Calculated properties

| formula | space group | method | γ (r2SCAN) [mJ/(mol K²)] |
|---|---|---|---|
| Mg4Pt2GaGe | P-6m2 | r2SCAN with the coupling to phonons | 3.38 |